Simulation summary

| compound | system | theory | remark | ¹¹⁵In quadrupolar coupling constant C_Q [MHz] |
|---|---|---|---|---|
| amorphous InZnO_x (In/Zn = 1/2) | In atom (bonded to 5 O at 2.12 to 2.34 Å), defect-free, quenched sample 7 | LAK on r²SCAN geometries | such values missed their lab check, which had only other elements; a learned potential made the glass | 238 |
| amorphous InZnO_x (In/Zn = 2/1) | In atom (bonded to 6 O at 2.04 to 2.37 Å), defect-free, quenched sample 8 | r²SCAN with semicore states | such values missed their lab check, which had only other elements; a learned potential made the glass | -305 |